Calculated properties

Task: estimate the HSE06 result for Ge_Al (next to 4 P) in Al₆P₅As (space group C222, No. 21) (4.17% Ge) (remark: doubtful).
Answer: net spin magnetisation per cell 0.250 μB and largest single-site spin moment (m_max) 0.033 μB

Q: What does PBEsol give for neutral antisite vanadium on the Co sublattice in VCoSi (space group P6̄2m, No. 189) (27-atom cell)?
A: The near-Fermi-level density of states (DOS, window half-width ≈ 0.4 eV) is 0.987 states/eV per atom, the largest single-site spin moment (m_max) is 0.000 μB and the spin polarisation in the vicinity of the Fermi level is 0.23 %.

Task: estimate the HSEsol result for a (112̄0)-oriented surface of MgSc₂N (space group P6₃/mmc, No. 194) (8.0 Å film) (remark: doubtful: it includes the strain energy of another functional's geometry).
Answer: surface energy σ 1.44 J/m2

Task: estimate the PBEsol result for a neutral Te vacancy in Sc5GaTe4 (space group I4/m) (30-atom cell, from the pure elements).
Answer: ΔE_f 3.56 eV

Task: estimate the HSE06 result for a (010)-oriented surface of Y₃Co₂Sn₃ (space group C2/m, No. 12) (8.6 Å film) (remark: doubtful: it includes the strain energy of another functional's geometry).
Answer: surface energy σ 1.57 J/m2

Task: estimate the r2SCAN result for a (110)-oriented surface of Sc₂PdAg (space group Fm3̄m, No. 225) (4.7 Å film).
Answer: surface energy σ 1.18 J/m2

Q: What does HSE06 give for V₂Rh₃ (space group Immm, No. 71)?
A: The near-Fermi-level density of states (DOS, window half-width ≈ 0.2 eV) is 0.671 states/eV per atom.

Task: estimate the PBEsol result for neutral V_W (next to 4 Ta, 3 Ti and 1 W) in TiTaW₂ (space group P3̄m1, No. 164) (36-atom cell).
Answer: near-Fermi-level density of states (DOS, window half-width ≈ 0.4 eV) 1.048 states/eV per atom

Task: estimate the rVV10 result for a sheet of Cu2VS4 (space group P-42m) (2 layers).
Answer: WF 6.07 eV

Task: estimate the rMS-RPBEl result for a (001)-oriented surface of La₃GeS₂ (space group Immm, No. 71) (18.8 Å film) (remark: doubtful: it includes the strain energy of another functional's geometry).
Answer: surface energy σ 0.70 J/m2

Task: estimate the HSE06 result for Ta_W (site 2 of 2) in W₂Mo₇Pt₃ (space group Pm, No. 6) (1 in 4).
Answer: substitution energy -0.66 eV

Q: What does PBEsol+DMFT give for Bi_In in Ti₃InN (space group Pm3̄m, No. 221) (1 in 8)?
A: The long-time d-shell moment in the paramagnet (maximum over sites) is 0.352 μB and the largest instantaneous d-shell moment m_inst is 1.636 μB.

Task: estimate the r2SCAN result for Hf₅Ir₃ (space group P6₃/mcm, No. 193).
Answer: lattice parameter a 7.938 Å and c-axis length 5.511 Å

Task: estimate the LDA result for a 2D slab of CuZnBi (space group Cmcm, No. 63) (1 layer).
Answer: near-Fermi-level density of states (DOS, window half-width ≈ 0.2 eV) 0.252 states/eV per atom

Q: What does r2SCAN give for a (110)-oriented surface of MnRuCoSn (space group F4̄3m, No. 216) (4.3 Å film)?
A: The near-Fermi-level density of states (DOS, window half-width ≈ 0.2 eV) is 0.742 states/eV per atom, the spin polarisation in the vicinity of the Fermi level is 10.81 % and the largest single-site spin moment (m_max) is 3.768 μB.

Task: estimate the r2SCAN result for a (001)-oriented surface of Pt₅Ni₄ (space group C2/m, No. 12) (15.1 Å film).
Answer: WF 4.77 eV

Q: What does r2SCAN+D3(BJ) give for Pt substituting for Li (10-fold site) in Li4OBr2 (space group I4/mmm) (1 in 36)?
A: The theoretical max. energy gap near E_F is 3.630 eV and the theoretical highest occupied to lowest unoccupied eigenvalue gap is 0.496 eV.

Q: What does HSE06 give for the (110) surface of HfTiNbSn (space group P4mm) (12.3 Å film) (remark: doubtful: it includes the strain energy of another functional's geometry)?
A: The surface energy σ is 1.70 J/m2.

Q: What does TM give for a neutral Ir-on-In antisite in IrInO4 (space group I41md) (24-atom cell)?
A: The near-Fermi-level density of states (DOS, window half-width ≈ 0.4 eV) is 0.529 states/eV per atom.

Task: estimate the HSE06 result for a neutral Ca-on-Ag antisite (next to 5 Ag, 3 Ca and 4 Zn) in Ca2Ag5Zn5 (space group Pmmm) (24-atom cell, from the pure elements) (remark: doubtful: it includes the strain energy of another functional's geometry).
Answer: ΔE_f 1.20 eV

Task: estimate the r2SCAN result for Mg₂AgInSe₄ (space group Cm, No. 8).
Answer: effective mass of electrons 0.15 mₑ

Task: estimate the PBEsol result for Mo_Ta in TaRhCo₄ (space group F4̄3m, No. 216) (1 in 4).
Answer: near-Fermi-level density of states (DOS, window half-width ≈ 0.4 eV) 1.373 states/eV per atom, spin polarisation in the vicinity of the Fermi level -49.16 %, net spin magnetisation per cell 21.29 μB and largest single-site spin moment (m_max) 1.334 μB

Task: estimate the PBEsol result for Li₂HCl (space group R3̄m, No. 166).
Answer: directional harmonic mean hole mass ⟨1/m_h*⟩⁻¹ 0.740 mₑ, G_H 22.20 GPa, E_VRH 54.75 GPa, C11 69.11 GPa and C12 26.12 GPa

Task: estimate the r2SCAN+D3(BJ) result for a (100)-oriented surface of VAlO₃ (space group P2₁/m, No. 11) (14.7 Å film) (remark: not the ground state).
Answer: IP 5.00 eV